Calculated properties

Crystal & Case & Theory & Remark & Signed height from the midplane of the layer, positive above [Å] & q$_{Bader}$(Fe) [e] & Hirshfeld magnetic moment of Fe [μ_B] & Total spin moment of the cell [μ_B] & Shortest Fe–Pt interatomic distance [Å] & Shortest Fe–Se interatomic distance [Å] \\
\hline
Fe single atom + V_Se(top) in free-standing 1T-PtSe$_{2}$ monolayer & at the highest point of the minimum-energy path through the sheet & r2SCAN+rVV10 & an electronic state is unsure & 0.93 & 0.96 & 3.55 & 4 & 2.40 & 2.42 \\